| formula | case | theory | remark | reaction energy with each species adsorbed separately [eV] |
|---|---|---|---|---|
| reaction CH3OH* → CH3* + OH* on Ru(0001) precovered with 5.9 CH3 per nm² | 1.02 nm² cell | RPBE//rev-vdW-DF2 | not checked against measurements | -0.52 |